molybdenum (Mo) (Im-3m), Mn_Mo + N_i defect complex, 108-site supercell, pair separation 2.16 Å, 4 common host neighbors, N coordinated by 5 Mo; r2SCAN; change in the relaxation volume on pairing 0.4 Å³; largest displacement of a host atom 0.35 Å; Bader charge of Mn 0.43 e; shortest Mn-Mo distance 2.77 Å; displacement of Mn off the lattice site 0.08 Å; Bader charge of N -1.51 e
elemental ruthenium (Ru) (P6<sub>3</sub>/mmc), pair of off-center substitutional Cl atoms on Ru sites, supercell of 96 sites, the two Cl 2.75 Å apart on sites 2.65 Å apart, no host atom adjacent to both, 4 Ru around each; r2SCAN; change in the relaxation volume on pairing -1.0 Å³; largest displacement of a host atom 0.09 Å; Bader charge of Cl -0.50 e; shortest Cl-Ru distance (the lower of its 2 distinct values) 2.28 Å; shortest Cl-Ru distance (the higher of its 2 distinct values) 2.38 Å; displacement of Cl off the lattice site (the lower of its 2 distinct values) 0.59 Å